When NH2NH adsorbed on Ir(211) precovered with 1.6 (Cp) per nm² (1.82 nm² cell) is calculated with rev-vdW-DF2, the q_ads (Bader) is -0.16 e, the Δφ on adsorption is -0.29 eV and the upper end of the adsorbate's harmonic vibrational spectrum is 3368 1/cm. When SiH2I2 adsorbed on Si-terminated NbSi2(10-12) precovered with 9.1 Cl per nm² (1.53 nm² cell) is calculated with rev-vdW-DF2 (remark: the surface itself rearranges; the layer rearranges into a lower form than its reference; it may split as it lands; the layer has a lower arrangement that the search missed; the search may have missed a lower arrangement of the layer; may include a further rebuilding of the surface), the q_ads (Bader) is 0.03 e, the Δφ on adsorption is 0.08 eV and the upper end of the adsorbate's harmonic vibrational spectrum is 2208 1/cm. When MeSH adsorbed on Si(111), with one H on each top Si atom (coverage 0.87 per nm², intact) is calculated with r2SCAN+rVV10, the adsorbate net charge from Bader analysis is 0.00 e and the VL shift upon adsorption is 0.01 eV. When CHCHCH on a C54 TiSi₂(131) surface terminated by both Si and Ti atoms (indexed with a < b < c) is calculated with rev-vdW-DF2, the q_ads (Bader) is -1.88 e, the adsorbate-induced work function change, one adsorbate per 1.11 nm² is -0.22 eV and the upper end of the adsorbate's harmonic vibrational spectrum is 3073 1/cm. We ran rev-vdW-DF2 on adsorbed Al(CH₃)Br on the Al-terminated ZrAl₃(110) slab in the D0₂₃ structure and found that its q_ads (Bader) is -0.56 e, its adsorbate-induced work function change, one adsorbate per 1.47 nm² is 0.13 eV and its upper end of the adsorbate's harmonic vibrational spectrum is 3004 1/cm. When atomic I adsorbed on Si-terminated MnP-type RhSi(011) (axes b < a < c) precovered with 4.4 CH2CHCH2 per nm² (surface cell area 1.58 nm²) is calculated with rev-vdW-DF2, the q_ads (Bader) is -0.16 e, the Δφ on adsorption is -0.09 eV and the upper end of the adsorbate's harmonic vibrational spectrum is 129 1/cm. We ran rev-vdW-DF2 on (CH3)3CNH2 adsorbed on Mo(110) precovered with 1.7 PhEt per nm² (1.75 nm² cell, PhEt: ethylbenzene) (remark: the search may have missed a lower arrangement of the layer) and found that its q_ads (Bader) is -0.03 e, its Δφ on adsorption is -0.28 eV and its upper end of the adsorbate's harmonic vibrational spectrum is 3326 1/cm. We ran r2SCAN+rVV10 on GaMe3 adsorbed on AlN(10-10), with one F on each top Al and one H on each top N (coverage 1.08 per nm², intact) and found that its adsorbate net charge from Bader analysis is 0.03 e and its VL shift upon adsorption is -0.05 eV. We ran r2SCAN+rVV10 on PH₃ adsorbed on hydroxyl-terminated MgO(111) with 13.1 bridging OH groups per nm² (adsorbed as the whole molecule, 1.09 per square nanometre) and found that its adsorbate net charge from Bader analysis is 0.01 e and its VL shift upon adsorption is 0.03 eV. We ran rev-vdW-DF2 on Ni-terminated δ-Ni₂Si(100) (axes b < a < c) precovered with 1.9 Cl per nm² with adsorbed atomic H (surface cell area 1.05 nm²) and found that its q_ads (Bader) is -0.20 e, its Δφ on adsorption is 0.04 eV and its upper end of the adsorbate's harmonic vibrational spectrum is 1362 1/cm. We ran rev-vdW-DF2 on HfH(cyclo[CCHCHCHCH])(NH) adsorbed on Hf/N-terminated HfN(100) and found that its q_ads (Bader) is -0.99 e, its adsorbate-induced work function change, one adsorbate per 1.03 nm² is 0.37 eV and its upper end of the adsorbate's harmonic vibrational spectrum is 3444 1/cm. When acetylacetone (enol) adsorbed on Ge(111), with one H on each top Ge atom (adsorbed as the whole molecule, 0.80 per square nanometre) is calculated with r2SCAN+rVV10, the adsorbate net charge from Bader analysis is -0.01 e and the VL shift upon adsorption is -0.46 eV. When SiH adsorbed on Rh(100) is calculated with rev-vdW-DF2, the q_ads (Bader) is 0.68 e, the adsorbate-induced work function change, one adsorbate per 1.16 nm² is -0.03 eV and the upper end of the adsorbate's harmonic vibrational spectrum is 2075 1/cm. We ran rev-vdW-DF2 on SiH2I2 adsorbed on Si-terminated PtSi(011) (axes b < a < c) precovered with 4.4 PF3 per nm² (surface cell area 1.58 nm²) (remark: the layer has a lower arrangement that the search missed; the search may have missed a lower arrangement of the layer) and found that its q_ads (Bader) is 0.04 e, its Δφ on adsorption is 0.24 eV and its upper end of the adsorbate's harmonic vibrational spectrum is 2195 1/cm. When CO₂ adsorbed on the CO-precovered Si-terminated NiSi₂(111) surface (7.8 CO/nm²) (surface cell area 1.15 nm²) is calculated with rev-vdW-DF2 (remark: the surface itself rearranges; the layer rearranges into a lower form than its reference; the layer has a lower arrangement that the search missed; the layer is metastable), the q_ads (Bader) is -1.47 e, the Δφ on adsorption is 0.27 eV and the upper end of the adsorbate's harmonic vibrational spectrum is 1684 1/cm. When Al(C₂H₅)₃ adsorbed on the I-precovered (5.2 nm⁻²), Al/Sc-terminated Al₃Sc(111) surface (surface cell area 1.16 nm²) is calculated with rev-vdW-DF2, the q_ads (Bader) is -0.07 e, the Δφ on adsorption is 0.38 eV and the upper end of the adsorbate's harmonic vibrational spectrum is 2972 1/cm. We ran r2SCAN+rVV10 on H₂O₂(ads) on clean Pd(111) (adsorbed as the whole molecule, 0.95 per square nanometre) (remark: at best metastable, as a reacted form is lower in r2SCAN+rVV10) and found that its adsorbate net charge from Bader analysis is -0.01 e and its ΔΦ is 0.04 eV. We ran rev-vdW-DF2 on CH3 adsorbed on Si-terminated IrSi(011) (axes b < a < c) precovered with 8.9 CH3 per nm² (1.57 nm² cell) (remark: the layer has a lower arrangement that the search missed) and found that its q_ads (Bader) is -0.17 e, its Δφ on adsorption is -0.05 eV and its upper end of the adsorbate's harmonic vibrational spectrum is 3125 1/cm. We ran r2SCAN+rVV10 on acetylacetone (enol) adsorbed on GaN(0001), with H on three in four of the top Ga atoms (adsorbed as the whole molecule, 0.95 per square nanometre) (remark: the slab has an unscreened polarization field; at best metastable, as a reacted form is lower in r2SCAN+rVV10; a bond of the surface opens) and found that its adsorbate net charge from Bader analysis is 0.01 e and its VL shift upon adsorption is -2.00 eV. When RuCp2 adsorbed on α-cristobalite SiO2(101) with 4.9 OCH3 per nm² (coverage 0.61 per nm², intact) is calculated with r2SCAN+rVV10 (remark: distant slab atoms move, so it may depend on the cell's size), the adsorbate net charge from Bader analysis is 0.02 e and the VL shift upon adsorption is 0.08 eV. We ran rev-vdW-DF2 on Al(C₂H₅)₃ adsorbed on the Cl-precovered (5.9 nm⁻²), Al/Rh-terminated RhAl(110) surface (surface cell area 1.01 nm²) (remark: the layer rearranges into a higher form than its reference, and a lower one may exist; it may split as it lands) and found that its q_ads (Bader) is 0.48 e, its Δφ on adsorption is -0.68 eV and its upper end of the adsorbate's harmonic vibrational spectrum is 3048 1/cm. We ran rev-vdW-DF2 on atomic H adsorbed on Al/Ni-terminated NiAl(110) precovered with 7.5 CH3 per nm² (0.94 nm² cell) (remark: the layer rearranges into a lower form than its reference) and found that its q_ads (Bader) is -0.41 e, its Δφ on adsorption is -0.03 eV and its upper end of the adsorbate's harmonic vibrational spectrum is 1140 1/cm. We ran rev-vdW-DF2 on SiH₂CH₃ on Mo₃Si(110) with Si termination and an I precoverage of 5.9 per nm² (surface cell area 1.35 nm²) and found that its q_ads (Bader) is -0.16 e, its Δφ on adsorption is 0.06 eV and its upper end of the adsorbate's harmonic vibrational spectrum is 3040 1/cm. When NH₂ adsorbed on the clean β-Si₃N₄(10-10) surface (adsorbed as the whole molecule, 0.76 per square nanometre) is calculated with r2SCAN+rVV10 (remark: a bond of the surface opens), the adsorbate net charge from Bader analysis is -0.78 e, the VL shift upon adsorption is -0.71 eV and the absolute value of the Hirshfeld magnetic moment on the adsorbate is 0.00 μB.